DFT (LDA) gives O4PbSn3 (space group Cm, monoclinic) (at 1 GPa) an effective mass of electrons of 0.25 m_0.
GFN1-xTB (tight binding) predicts that C6Si5Ta (space group P3m1, trigonal) has a cell volume per atom of 12 Å^3/atom.
DFT-r2SCAN gives ZnCr2O2Se2 (space group Cm) (no spin) (remark: doubtful: it includes the strain energy of another functional's geometry) a ΔE vs. ferromagnetic start of 1314 meV per Cr atom.
vdW-DF-cx predicts that Ba2GaVO6 (space group Pmm2) has a calculated Eg^dir of 1.568 eV.
DFT-PBE gives Al3As2PO12 (space group C2) (+1.6% uniaxial strain along [001]) a ΔE vs. the undeformed cell of 0.638 meV per atom and a uniaxial normal stress (compression negative) of 1.109 GPa.
DFT-PBE gives cubic perovskite HfO3Pb (remark: doubtful) a directional harmonic mean hole mass ⟨1/mh*⟩⁻¹ of 1.642 m_0.
DFT-PBE gives Fe2Co4PbSi (space group R-3m) a near-Fermi-level density of states (DOS, window half-width ≈ 0.2 eV) of 0.630 states/eV per atom, a spin polarization near EF of -25.66 % and a highest spin magnetic moment among all atomic sites of 2.735 μ_B.
As measured, SnO2 (P42/mnm) at ambient pressure has a bulk modulus of 203 GPa (polycrystal, 293 K, adiabatic). rigid-ion Morse (force field) gives rutile SnO2 (space group P42/mnm) (at 5 GPa) an incompressibility of 237 GPa.